non-crystalline In-Ga oxide of metal composition In:Ga = 2:1, O atom (bonded to 3 In and 1 Ga; 2.64 Å from the defect) at an O vacancy holding two H (charge +2; as one H on metal and a hydroxyl; the missing O was bonded to 1 In and 2 Ga; nearest metals Ga at 2.0 Å, Ga at 2.1 Å, In at 2.4 Å, In at 3.0 Å and Ga at 3.7 Å); r²SCAN (remark: such values missed their lab check; a learned potential made the glass; the sign means little, as η is near 1); ¹⁷O NMR quadrupolar coupling parameter C_Q 1.76 MHz; quadrupole asymmetry parameter η 0.90
non-crystalline Ga-Zn oxide of metal composition Ga:Zn = 2:1, O atom (bonded to 2 Ga and 1 Zn at 1.84 to 1.89 Å), defect-free, quenched sample 8; HSE06 on r²SCAN geometries (remark: such values missed their lab check; a learned potential made the glass); ¹⁷O NMR quadrupolar coupling parameter C_Q 4.88 MHz
a-InGaZnO (In:Ga:Zn = 5:1:3), O atom (bonded to 2 In and 1 Ga; 3.36 Å from the defect) at an O vacancy (charge 0; the missing O was bonded to 3 In and 1 Zn; nearest metals Zn at 1.7 Å, In at 2.0 Å, In at 2.2 Å, In at 2.8 Å and Zn at 3.0 Å); LAK on r²SCAN geometries (remark: such values missed their lab check; a learned potential made the glass; it may ionize in a larger cell); ¹⁷O NMR quadrupolar coupling parameter C_Q 5.56 MHz
a-InGaZnO (In:Ga:Zn = 2:1:2), O atom (bonded to 3 In and 1 Zn; 3.94 Å from the defect) at interstitial H (charge +1; as a hydroxyl; nearest metals In at 2.5 Å, In at 2.5 Å, In at 2.7 Å, Zn at 3.0 Å and In at 3.3 Å); r²SCAN (remark: such values missed their lab check; a learned potential made the glass); ¹⁷O NMR quadrupolar coupling parameter C_Q 1.18 MHz; quadrupole asymmetry parameter η 0.57
non-crystalline In-Ga oxide of metal composition In:Ga = 1:5, O atom (bonded to 3 Ga at 1.86 to 1.88 Å), defect-free, quenched sample 8; HSE06 on r²SCAN geometries (remark: such values missed their lab check; a learned potential made the glass); ¹⁷O NMR quadrupolar coupling parameter C_Q 5.49 MHz
a-InGaZnO (In:Ga:Zn = 2:1:3), O atom (bonded to 1 In and 3 Zn at 1.89 to 2.27 Å), defect-free, quenched sample 3; r²SCAN (remark: such values missed their lab check; a learned potential made the glass); ¹⁷O NMR quadrupolar coupling parameter C_Q 1.91 MHz; quadrupole asymmetry parameter η 0.66
non-crystalline In-Zn oxide of metal composition In:Zn = 1:1, O atom (of a hydroxyl; neighbours Zn at 2.18 Å (which has 5 O), In at 2.24 Å (5 O), In at 2.25 Å (5 O); H at 0.986 Å; 0.99 Å from the defect) at interstitial H (charge +1; as a hydroxyl; nearest metals Zn at 2.3 Å, Zn at 2.3 Å, Zn at 2.6 Å, In at 2.6 Å and In at 2.8 Å); LAK on r²SCAN geometries (remark: such values missed their lab check; a learned potential made the glass); ¹⁷O NMR quadrupolar coupling parameter C_Q -4.79 MHz; quadrupole asymmetry parameter η 0.58
a-InGaZnO (In:Ga:Zn = 10:1:1), O atom (bonded to 4 In; 2.46 Å from the defect) at an O vacancy (charge +2; the missing O was bonded to 3 In; nearest metals In at 1.8 Å, In at 2.4 Å, In at 2.5 Å, In at 3.2 Å and In at 3.3 Å); r²SCAN (remark: such values missed their lab check; a learned potential made the glass; the sign means little, as η is near 1); ¹⁷O NMR quadrupolar coupling parameter C_Q -1.93 MHz; quadrupole asymmetry parameter η 0.93
amorphous Ga-Zn oxide (Ga:Zn = 5:1), O atom (bonded to 3 Ga and 1 Zn at 1.96 to 2.06 Å), defect-free, quenched sample 4; r²SCAN (remark: such values missed their lab check; a learned potential made the glass); ¹⁷O NMR quadrupolar coupling parameter C_Q -2.76 MHz; quadrupole asymmetry parameter η 0.27
a-InGaZnO (In:Ga:Zn = 1:4:1), O atom (bonded to 2 In and 1 Ga; 3.85 Å from the defect) at an O vacancy (charge +2; the missing O was bonded to 2 Ga and 1 Zn; nearest metals Zn at 2.0 Å, Ga at 2.4 Å, Ga at 3.0 Å, Zn at 3.5 Å and In at 3.6 Å); HSE06 on r²SCAN geometries (remark: such values missed their lab check; a learned potential made the glass); ¹⁷O NMR quadrupolar coupling parameter C_Q 5.87 MHz
amorphous In-Ga-Zn oxide (In:Ga:Zn = 1:2:1), O atom (bonded to 2 Ga and 1 Zn at 1.82 to 1.95 Å), defect-free, quenched sample 7; r²SCAN (remark: such values missed their lab check; a learned potential made the glass); ¹⁷O NMR quadrupolar coupling parameter C_Q -4.90 MHz; quadrupole asymmetry parameter η 0.63
amorphous In-Ga oxide (In:Ga = 1:1), O atom (bonded to 3 In; 3.44 Å from the defect) at an O vacancy (charge 0; the missing O was bonded to 1 In and 2 Ga; nearest metals In at 1.3 Å, Ga at 1.6 Å, In at 3.5 Å, Ga at 3.5 Å and Ga at 3.5 Å); r²SCAN (remark: such values missed their lab check; a learned potential made the glass; includes a lasting rearrangement of the glass); ¹⁷O NMR quadrupolar coupling parameter C_Q 5.14 MHz; quadrupole asymmetry parameter η 0.67
a-InGaZnO (In:Ga:Zn = 1:3:6), O atom (bonded to 1 Ga and 2 Zn; 3.50 Å from the defect) at an O vacancy (charge +2; the missing O was bonded to 1 Ga and 3 Zn; nearest metals Zn at 2.0 Å, Zn at 2.5 Å, Zn at 2.8 Å, Zn at 2.8 Å and Ga at 3.0 Å); LAK on r²SCAN geometries (remark: such values missed their lab check; a learned potential made the glass; includes a lasting rearrangement of the glass); ¹⁷O NMR quadrupolar coupling parameter C_Q 5.51 MHz
amorphous InGaZnO4 (cooled at 3 K/ps), O atom (bonded to 1 In, 1 Ga and 1 Zn; 3.34 Å from the defect) at interstitial H (charge +1; as a hydroxyl; nearest metals Ga at 2.4 Å, Zn at 2.5 Å, In at 2.9 Å, Zn at 3.0 Å and Ga at 3.3 Å); HSE06 on r²SCAN geometries (remark: such values missed their lab check; a learned potential made the glass); ¹⁷O NMR quadrupolar coupling parameter C_Q 3.52 MHz
a-InGaZnO (In:Ga:Zn = 3:2:1), O atom (neighbours Ga at 1.88 Å (which has 4 O), Ga at 1.92 Å (4 O), In at 2.21 Å (5 O), In at 2.38 Å (5 O); 2.46 Å from the defect) at an O vacancy holding one H (charge +1; as H on metal; the missing O was bonded to 1 In, 2 Ga and 1 Zn; nearest metals Ga at 1.9 Å, In at 2.4 Å, Zn at 2.5 Å, Ga at 2.6 Å and Ga at 3.5 Å); HSE06 on r²SCAN geometries (remark: such values missed their lab check; a learned potential made the glass); ¹⁷O NMR quadrupolar coupling parameter C_Q -3.01 MHz; quadrupole asymmetry parameter η 0.47
amorphous In-Ga-Zn oxide (In:Ga:Zn = 4:1:1), O atom (bonded to 3 In at 2.00 to 2.09 Å), defect-free, quenched sample 6; r²SCAN (remark: such values missed their lab check; a learned potential made the glass); ¹⁷O NMR quadrupolar coupling parameter C_Q 4.12 MHz; quadrupole asymmetry parameter η 0.49
non-crystalline Ga-Zn oxide of metal composition Ga:Zn = 1:2, O atom (neighbours Ga at 1.85 Å (which has 4 O), Zn at 1.90 Å (4 O), Zn at 1.97 Å (4 O); 3.88 Å from the defect) at interstitial H (charge -1; as H on metal; nearest metals Ga at 1.6 Å, Ga at 2.4 Å, Zn at 3.0 Å, Zn at 3.2 Å and Zn at 3.3 Å); r²SCAN (remark: such values missed their lab check; a learned potential made the glass; usually not the lowest form at this charge; includes a lasting rearrangement of the glass); ¹⁷O NMR quadrupolar coupling parameter C_Q -6.33 MHz; quadrupole asymmetry parameter η 0.73
non-crystalline In-Zn oxide of metal composition In:Zn = 1:5, O atom (bonded to 4 Zn; 3.55 Å from the defect) at an O vacancy (charge 0; the missing O was bonded to 2 In and 2 Zn; nearest metals In at 1.7 Å, Zn at 1.9 Å, Zn at 2.1 Å, In at 2.9 Å and Zn at 3.2 Å); HSE06 on r²SCAN geometries (remark: such values missed their lab check; a learned potential made the glass; it may ionize in a larger cell); ¹⁷O NMR quadrupolar coupling parameter C_Q -2.89 MHz
a-InGaZnO (In:Ga:Zn = 3:1:1), O atom (bonded to 4 In; 3.20 Å from the defect) at an O vacancy holding one H (charge +1; as H on metal; the missing O was bonded to 2 In and 1 Ga; nearest metals Ga at 1.8 Å, In at 2.1 Å, In at 2.6 Å, In at 3.2 Å and In at 3.7 Å); HSE06 on r²SCAN geometries (remark: such values missed their lab check; a learned potential made the glass); ¹⁷O NMR quadrupolar coupling parameter C_Q -1.78 MHz
a-InGaZnO (In:Ga:Zn = 2:3:1), O atom (bonded to 2 In and 2 Ga; 2.89 Å from the defect) at interstitial H (charge +1; as a hydroxyl; nearest metals Ga at 2.4 Å, Ga at 2.5 Å, Ga at 2.9 Å, Ga at 2.9 Å and In at 3.4 Å); LAK on r²SCAN geometries (remark: such values missed their lab check; a learned potential made the glass; the sign means little, as η is near 1); ¹⁷O NMR quadrupolar coupling parameter C_Q 3.05 MHz
amorphous Ga-Zn oxide (Ga:Zn = 1:1), O atom (bonded to 2 Ga and 2 Zn; 2.94 Å from the defect) at an O vacancy holding one H (charge +1; as H on metal; the missing O was bonded to 1 Ga and 2 Zn; nearest metals Zn at 1.7 Å, Zn at 2.0 Å, Ga at 2.9 Å, Ga at 3.0 Å and Ga at 3.4 Å); LAK on r²SCAN geometries (remark: such values missed their lab check; a learned potential made the glass); ¹⁷O NMR quadrupolar coupling parameter C_Q 3.15 MHz
non-crystalline In2O3, O atom (bonded to 4 In; to 3 In without the defect; 2.45 Å from the defect) at an O vacancy holding one H (charge -1; as H on metal; the missing O was bonded to 3 In; nearest metals In at 1.7 Å, In at 1.9 Å, In at 2.2 Å, In at 3.3 Å and In at 3.7 Å); LAK on r²SCAN geometries (remark: such values missed their lab check; a learned potential made the glass; the structure isn't a minimum in HSE06; it may ionize in a larger cell; metals trap two of the electrons, and in HSE06 such forms are almost never as stable as charge +1); ¹⁷O NMR quadrupolar coupling parameter C_Q 2.73 MHz
amorphous In-Zn oxide (In:Zn = 1:2), O atom (bonded to 3 In and 1 Zn; 3.78 Å from the defect) at an O vacancy holding one H (charge -1; as H on metal; the missing O was bonded to 3 In and 1 Zn; nearest metals In at 2.2 Å, In at 2.2 Å, Zn at 2.3 Å, In at 2.3 Å and In at 3.1 Å); LAK on r²SCAN geometries (remark: such values missed their lab check; a learned potential made the glass; it may ionize in a larger cell; metals trap two of the electrons, and in HSE06 such forms are almost never as stable as charge +1); ¹⁷O NMR quadrupolar coupling parameter C_Q 3.18 MHz
amorphous In-Zn oxide (In:Zn = 1:3), O atom (bonded to 2 In and 2 Zn at 1.94 to 2.24 Å), defect-free, quenched sample 5; HSE06 on r²SCAN geometries (remark: such values missed their lab check; a learned potential made the glass); ¹⁷O NMR quadrupolar coupling parameter C_Q -2.85 MHz